Computed values

At the PBE level, ordered Y2Hf1.5Zr0.5O7 [R-3m] shows an energy of mixing from Y2Hf2O7 and Y2Zr2O7 in the Fd-3m structure of 0.193 meV/atom.